When SrCaAu₂Zn (Imm2, orthorhombic) (uniaxially strained by +2% along [001]) is calculated with r2SCAN-L, the near-Fermi-level density of states (DOS, window half-width ≈ 0.2 eV) is 0.458 states/eV per atom.

When CdHg₂S₃ (P3m1, trigonal) is calculated with r²SCAN, the formation energy from the elements is -0.43 eV atom⁻¹.

We ran r²SCAN on Sc₂AuAg (P4/mmm, tetragonal) and found that its ρ_calc is 8.352 g/cc, its mean distance to the closest neighbouring atom is 2.934 Å, its cell length a is 3.383 Å, its cell parameter along the c axis is 6.860 Å and its average of the 8 shortest interatomic distances from the Au site is 2.924 Å.

We ran DFT-LDA on Ag3AuTe2 (R32) (remark: doubtful) and found that its electron effective mass is 0.29 m₀.

We ran GGA-PBEsol on LaRhAl₅ (P4/mmm, tetragonal) and found that its elastic tensor component C33 is 194.2 GPa, its elastic tensor component C44 is 63.28 GPa, its Voigt-Reuss-Hill Poisson ratio ν_VRH is 0.220, its polycrystalline longitudinal elastic wave velocity v_l is 6.154 km/s, its transverse wave speed c_T in a polycrystalline solid is 3.689 km/s and its Debye characteristic temperature from elastic data is 455.5 K.

We ran GGA-PBEsol on WTaTiC₃ (P-6, hexagonal) and found that its formation energy from the elements is -0.19 eV atom⁻¹.

When Ge3S4Te2 (P-3m1) is calculated with HSE, the theoretical band gap E_g is 0.00 eV.

When RbLiZnS₂ (C2/c, monoclinic) (ε_biax = +1.5% in the (100) plane) is calculated with HSE, the theoretical band gap E_g is 3.73 eV.

When CoPt4 (I4/m) is calculated with TM, the near-Fermi-level density of states (DOS, window half-width ≈ 0.2 eV) is 1.269 states/eV per atom, the spin polarisation near the Fermi level is -19.12 % and the maximum atom-resolved spin moment is 2.075 μB.

When HgBe₃Te₄ (Amm2, orthorhombic) is calculated with GGA-PBEsol, the lowest optical phonon frequency at Γ (imaginary shown as negative) is 27.02 1/cm.

When kesterite Cu2ZnSnSe4 (I-4) (+1% biaxial strain in the (100) plane, other dimensions held) is calculated with r²SCAN, the strain energy is 1.961 meV/atom and the average in-plane stress (σ_xx + σ_yy)/2 (tensile > 0) is 1.326 GPa.

When CaCoOS (Cmc2₁, orthorhombic) is calculated with r²SCAN, the maximum first-shell bond length around calcium is 2.273 Å.

When LaCu₂AsP (I4mm, tetragonal) (in the LaRu₂AsP lattice) is calculated with MS1, the theoretical band gap E_g is 0.00 eV.

We ran HSE on Mg₃Zr (P-6m2, hexagonal) and found that its V/N is 22.4 Å3/atom.

We ran HSE on BaSr₂Cu (P4mm, tetragonal) (remark: doubtful) and found that its Fermi-surface average of v_F is 2.716 10⁵ m/s.

We ran DFT-LDA on Si₃GeSn₂ (I-4m2, tetragonal) and found that its V/N is 24.4 Å3/atom.

When PbZn2SeTe2 (Cm) is calculated with GGA-PBEsol, the V/N is 30.4 Å3/atom.

When BeZn₃S₄ (P3m1, trigonal) is calculated with r²SCAN, the ρ_calc is 3.778 g/cc, the mean distance to the closest neighbouring atom is 2.248 Å, the cell length a is 3.715 Å, the cell parameter along the c axis is 12.26 Å and the average of the 4 shortest interatomic distances from the S site is 2.284 Å.

We ran GGA-PBEsol on LiCl2 (P-1) (remark: without LO-TO splitting) and found that its highest optical phonon frequency at Γ is 441 1/cm.

We ran GGA-PBEsol on HfRhPtSi (I-4m2, tetragonal) and found that its ρ_calc is 13.84 g/cc, its mean distance to the closest neighbouring atom is 2.771 Å, its cell length a is 3.943 Å, its cell parameter along the c axis is 7.791 Å and its average of the 12 shortest interatomic distances from the Si site is 2.777 Å.

We ran GGA-PBEsol on Sr2MgS3 (P-3m1) and found that its hole eff. mass (directional harmonic avg.) is 0.488 m₀, its isotropic shear modulus μ (Hill approximation) is 33.66 GPa, its modulus of elasticity (Hill average) is 84.98 GPa, its elastic tensor component C11 is 97.31 GPa and its elastic tensor component C12 is 40.13 GPa.

We ran PET-OMat-S (machine-learned potential) on MgHg₂Se₂Te (Imm2, orthorhombic) and found that its bulk modulus B_0 is 38 GPa.

We ran LAK on YPdRhGe2 (I-4m2) and found that its formation energy from the elements is -0.78 eV atom⁻¹.

We ran BEEF-vdW on NbWIrCu (Pmm2, orthorhombic) and found that its theoretical band gap E_g is 0.00 eV.